Calculations on Sb on the As site in Rb2SrCaAs2 (P-4m2, no. 115) (1 in 8) with vdW-DF3-opt2 yield a substitutional energy of 0.1 eV.
Calculations on Ti on the Sn site in stannite-type Ag2ZnSnS4 (1 in 4) with r2SCAN+rVV10+SOC yield a substitutional energy of -2.6 eV.
With vdW-DF, we obtain for vanadium on the Sc site (13-fold site) in Sc5P4O (I4, no. 79) (1 in 15) (remark: doubtful: it includes the strain energy of another functional's geometry) a substitutional energy of 2.3 eV.
With DFT (PBEsol), we obtain for Ta on the Ga site in GaS (R-3m, no. 166) (1 in 14) (remark: doubtful: it includes the strain energy of another functional's geometry) a substitutional energy of 2.4 eV.
With BEEF-vdW, we obtain for As on the N site (next to 2 Mg and 4 Zr) in MgZr3N4 (I4/mmm, no. 139) (1 in 20) (remark: doubtful: it includes the strain energy of another functional's geometry) a substitutional energy of 4.2 eV.
Calculations on Mo on the Cr site in V5W2Cr (I4/mmm, no. 139) (1 in 4) with DFT (PBEsol) yield a substitutional energy of -0.2 eV.
With HSE06 hybrid DFT, we obtain for Si on the As site in Ni7GaAs2 (I4/mmm, no. 139) (1 in 10) a substitutional energy of -0.3 eV.
With r2SCAN meta-GGA, we obtain for Hf on the La site in La4AgGa (P4/mcc, no. 124) (1 in 16) a substitutional energy of 1.0 eV.
With mBEEF, we obtain for I on the Te site in CuSbTe (P2_13, no. 198) (1 in 8) (remark: doubtful: it includes the strain energy of another functional's geometry) a substitutional energy of 0.6 eV.
With DFT (PBEsol), we obtain for S on the O site in SrZnO2 (R-3m, no. 166) (1 in 14) a substitutional energy of 2.0 eV.
With rVV10, we obtain for Cl on the Se site (site 1 of 3) in monoclinic As2Se3 (1 in 24) a substitutional energy of 0.0 eV.
Calculations on Sb on the As site in Be2Si2P3As (C2, no. 5) (1 in 6) with PET-OMAD-S+D3(BJ) (machine-learned potential) yield a substitutional energy of 0.9 eV.
Calculations on V substituting for Mo in CaMo2O4 (Imma) (1 in 8) with r2SCAN+rVV10 yield a substitutional energy of -2.1 eV.
With HSE06 hybrid DFT, we obtain for Cu substituting for Zn (site 3 of 3) in CdZn6O7 (Imm2) (1 in 12) (remark: doubtful: it includes the strain energy of another functional's geometry) a substitutional energy of 2.2 eV.
With AM05, we obtain for Te on the P site in Nb4CoP (P4/mcc, no. 124) (1 in 4) (remark: doubtful: it includes the strain energy of another functional's geometry) a substitutional energy of 3.2 eV.
Calculations on In on the Sn site (next to 6 S) in ordered SnS1.2Se0.8 (Cm, no. 8) (1 in 10) with r2SCAN+D3(BJ)-ATM+SOC (remark: doubtful: it includes the strain energy of another functional's geometry) yield a substitutional energy of 0.5 eV.
With HSE06 hybrid DFT, we obtain for Si on the As site in Sc3AsS2 (P-3m1, no. 164) (1 in 4) a substitutional energy of 1.5 eV.
Calculations on Sr substituting for Rb (site 3 of 3) in Rb3KZn2Ge2 (Pm) (1 in 12) with r2SCAN meta-GGA yield a substitutional energy of 0.0 eV.
With DFT (PBEsol), we obtain for As on the S site (site 1 of 2) in ordered Hg0.5Zn0.5S (Pna2_1, no. 33) (1 in 16) a substitutional energy of 2.0 eV.
With DFT (PBEsol), we obtain for Ni on the Rh site in RhAuSn2 (P-3m1, no. 164) (1 in 9) a substitutional energy of 0.4 eV.
Calculations on Sn on the In site (4-fold site) in In3O4 (I4_1/amd, no. 141) (1 in 12) with PET-MAD-S 1.6 (machine-learned potential) yield a substitutional energy of 0.5 eV.
Calculations on Bi on the Pb site in PtPb2 (I4/mcm, no. 140) (1 in 16) with r2SCAN meta-GGA yield a substitutional energy of 0.1 eV.
Calculations on Bi on the Te site in AuSbTe2 (Cmmm, no. 65) (1 in 16) with HSE06 hybrid DFT (remark: doubtful) yield a substitutional energy of 0.0 eV.
With r2SCAN+rVV10, we obtain for Os on the Ru site in MgRuIn2 (Cmcm, no. 63) (1 in 6) a substitutional energy of 0.8 eV.
Calculations on Eu on the Ba site in Ba2ScRuO6 (Fm-3m, no. 225) (1 in 6) with DFT (PBEsol) (remark: not the ground state) yield a substitutional energy of -0.2 eV.
Calculations on Nb substituting for Zr in YZr2Zn9 (C2/m) (1 in 6) with DFT (PBEsol) yield a substitutional energy of 0.6 eV.
With r2SCAN meta-GGA, we obtain for Lu substituting for Y in MgYPt2P2 (P63/mmc) (1 in 6) a substitutional energy of 0.4 eV.
Calculations on Ru on the Ir site in Ir2CoGa4 (R-3m, no. 166) (1 in 8) with r2SCAN+SOC yield a substitutional energy of 0.7 eV.
With PET-MAD-S 1.6+D3(BJ) (machine-learned potential), we obtain for Te on the Se site (3-fold site) in laitakarite (Bi4Se3) (1 in 12) a substitutional energy of 0.2 eV.
Calculations on O on the N site in Ba2NH (R3m, no. 160) (1 in 7) with r2SCAN+D3(BJ) (remark: doubtful: it includes the strain energy of another functional's geometry) yield a substitutional energy of -3.4 eV.
With r2SCAN meta-GGA, we obtain for Ir on the Ru site in Ru2FeAl (R-3m, no. 166) (1 in 16) (remark: doubtful: it includes the strain energy of another functional's geometry) a substitutional energy of -0.6 eV.
With r2SCAN+rVV10, we obtain for Pd substituting for Cu in Ag2CuAl2 (R3m) (1 in 7) a substitutional energy of -1.1 eV.